| Compound | Space group | System | Theory | Remark | Net spin moment of the cell [μB] | Largest spin moment on one atom [μB] |
|---|---|---|---|---|---|---|
| Pb2FeTaO6 | Amm2 | neutral O monovacancy (next to 2 Ta), 30-atom simulation cell | DFT-r2SCAN | not the ground state | 13 | 3.788 |